{"compound": "reaction Ti(CH2)(CH3)Cp2* → Ti(CH3)Cp2* + CH2* on N/Ti-terminated TiN(100)", "method": "optB88-vdW//rev-vdW-DF2", "remark": "the same calculation in rev-vdW-DF2 missed its lab check; the barrier may be too low, as DFT didn't follow the whole path", "activation energy (Ea) relative to the adsorbed reactant state [eV]": 1.29}
{"compound": "perfect crystal of C11b MoSi2", "system": "T = 0 K, pulled ⊥ (101), fixed transverse lattice, no shear, minimal cell (no slip possible), σ > 0 in tension", "method": "r²SCAN", "σn at ε = 30% [GPa]": 42.0}
{"compound": "Al₃Ir", "space_group": "#194", "system": "suspended 0.95 nm diameter [2-1-10]-oriented nanowire, 20 atoms per unit cell, composition Al₁₅Ir₅, T = 300 K, transport along the wire axis", "method": "PBEsol on rescaled r2SCAN geometries", "remark": "not checked against measurements", "G_ball [G₀]": 4.38, "ballistic conductance per unit area [×10¹⁵ S/m²]": 0.475, "per-area ballistic conductance ratio (G/A)/(G/A)_bulk": 1.77, "conductivity relative to bulk at the same constant relaxation time": 1.09}
{"compound": "Zr", "space_group": "P63/mmc", "system": "Os on Zr's site", "method": "PBEsol on r2SCAN geometries", "remark": "not checked against measurements", "heat of solution of Os from bulk osmium [eV]": 0.41}